Calculated properties

1. fergusonite NbLaO4 (010) surface (C2/c), 5.7 Å film: DFT-PBE ionization energy 6.51 eV
2. MoTaSe2Te2 (P-6m2), phosphorus at the selenium position, 25% P: rev-vdW-DF2 (remark: doubtful: the cells may differ in a second way, such as a distortion that only some of them made, so their differences needn't come from the stated change) mean distance from the doped site to its 3 nearest neighbours 2.436 Å, change in volume per atom -3.244 %
3. RhPd2 (P-3m1), (0001) surface, 6.7 Å film: DFT (LDA) work function 5.44 eV
4. Ge5Si3 (P3m1), neutral germanium-site vacancy (site 5 of 5), 32-atom cell, Si-rich: MACE-MPA-0 (machine-learned potential) defect formation energy 2.62 eV